Calculated properties

With HISS, we obtain for O vacancy in amorphous In–Sn–Zn–O with a cation ratio In:Sn:Zn of 3:1:2 (remark: a learned potential made the glass; not checked against measurements) a σ_sites of the minimum single-hop vacancy hopping barrier, q = +2 of 0.40 eV.

Calculations on the transition state of the gas-phase oxidative addition Rh(Me-amd)(CO)2 + SiH2Cl2 → RhH(Me-amd)(SiHCl2)(CO)2 (singlet path; Me-amd: N,N'-dimethylacetamidinate) with ωB97X-D3(BJ) yield an imag. freq. (abs. value) of 136 cm-1 and a Hirshfeld charge of the first reactant fragment of 0.14 e.

Calculations on the reaction NiCp2(g) + SiH3CH3(g) → NiSi(s) + 5/3 CpH(g) + 2/3 CH2CHCCH(g) + 5/3 H2(g) with CCSD(T) with measured sublimation enthalpies and rev-vdW-DF2's formation energy of the solid yield a ΔHr at 298 K of 0.72 eV.

Calculations on an O atom (neighbours Zn at 1.93 Å (which has 4 O), In at 2.14 Å (5 O), In at 2.16 Å (6 O), In at 2.47 Å (5 O); 2.23 Å from the defect) at an O vacancy holding one H (charge -1; as H on metal; the missing O was bonded to 3 In and 1 Zn; nearest metals In at 1.8 Å, In at 2.1 Å, Zn at 2.2 Å, In at 2.3 Å and Ga at 3.2 Å) in In-Ga-Zn oxide (amorphous, 2:1:1 metal atomic ratio) with LAK on r2SCAN geometries (remark: such values missed their lab check; a learned potential made the glass; it may ionize in a larger cell; metals trap two of the electrons, and in HSE06 such forms are almost never as stable as charge +1) yield a ¹⁷O quadrupolar coupling constant C_Q of -3.29 MHz and a quadrupolar asymmetry parameter ηQ of 0.77.